[r2SCAN meta-GGA] interstitial N at the coincidence interface of tetragonal MoSi2(110) with Si-terminated 3C-SiC(111), one solute atom per 0.71 nm², matched at 4:9 surface cells, rotated by 0.1°, SiC strained by -2% and -2.3% (remark: not checked against measurements; an idealized interface, with no sites tried inside the SiC): free-surface segregation energy from an interstitial site in bulk MoSi₂ (negative if bound), solute on the MoSi₂ fracture surface = -4.67 eV